First-principles data

* BaCuBi (P63/mmc): r²SCAN+rVV10 imaginary part of the interband dielectric function at 0.5 eV 2.3, imaginary part of the interband dielectric function at 0.75 eV 3.4, imaginary part of the interband dielectric function at 1 eV 5.5, imaginary part of the interband dielectric function at 1.25 eV 7.7, imaginary part of the interband dielectric function at 1.5 eV 10, imaginary part of the interband dielectric function at 2 eV 24
* Ce2PtP2O (#12): DFT (r2SCAN) plasma frequency ω_p 1.04 eV, RMS Fermi velocity 0.92 ×10⁵ m/s, ρ·λ 53.1 ×10⁻¹⁶ Ω m², lowest Drude plasma frequency 0.54 eV, largest principal plasma frequency 1.22 eV, electrical resistivity times electron mean free path (ρ·λ) for transport along the best axis 38.3 ×10⁻¹⁶ Ω m²
* PuTiI4 (#12): r²SCAN+U+rVV10 calculated VBM–CBM gap 0.00 eV
* U3F12·H2O (#8): r²SCAN+U stiffness coefficient c46 8.2 GPa